At the PET-OMat-S (machine-learned potential) level, WMoCSi in Pmm2 shows a mean atomic volume of 13 Å³/atom.

At the DFT-PBEsol level, Ti4CN3 in P4/mmm shows a softest optical mode frequency at q = 0 (negative if unstable) of 202.5 cm^-1, a phonon-limited in-plane resistivity ρab at 300 K of 16.82 uOhm cm, a c-axis electron-phonon resistivity at 300 K of 16.58 uOhm cm, a λep of 0.601 and a conduction-electron mean free path at 300 K of 4.660 nm.

According to DFT-PBEsol, AlGaInP3 in P3m1, trigonal (+2.4% uniaxial strain along [0001]) has an a of 3.932 Å, a unit-cell edge length c of 9.957 Å, a density of 3.792 g/cm3, an average nearest-neighbor distance of 2.408 Å, a shortest center-to-vertex distance in the Ga coordination polyhedron of 2.394 Å and a maximum first-shell bond length around gallium of 2.404 Å.

At the DFT-PBEsol level, rocksalt cesium fluoride (at 2 GPa) shows a direction-averaged hole mass mh (harmonic mean) of 1.608 m₀, an arithmetic mean of the Voigt and Reuss shear moduli of 12.07 GPa, a Young's modulus (Voigt–Reuss–Hill average) of 32.59 GPa, a second-order elastic constant C11 of 72.43 GPa and a second-order elastic constant C12 of 18.06 GPa. In experiments on CsF (NaCl structure, Fm-3m) at ambient pressure, the shear modulus is 9.61 GPa (polycrystal, 298 K, Voigt-Reuss-Hill average of single-crystal constants, from single-crystal elastic constants), the Young's modulus is 25.41 GPa (polycrystal, 298 K, Voigt-Reuss-Hill average of single-crystal constants, from single-crystal elastic constants), the C11 is 44.06 GPa (single crystal, 298 K, adiabatic, ultrasonic) and the C12 is 13.8 GPa.